* gaseous GaBr3(C2H4), name: tribromo(ethylene)gallium: binary-encounter-Bethe (BEB) theory on Hartree-Fock orbitals with an ωB97M-V threshold (remark: not checked against measurements) peak total electron-impact ionization cross section 18.9 Å², electron energy at the peak of the ionization cross section 67 eV